DFT results

[r2SCAN] SrPd2Bi2 (space group #11), (0 1 3)-oriented surface: specific surface energy = 0.64 J/m2
[r2SCAN] Cu2Cd3P10 (space group R3m), (11-20) surface: specific surface energy = 0.71 J/m2
[r2SCAN] Sc6IrO12 (space group #148), (0001)-oriented surface: specific surface energy = 0.92 J/m2
[r2SCAN] Ba2ScSbO6 (space group #225), (1 0 0)-oriented surface: specific surface energy = 1.23 J/m2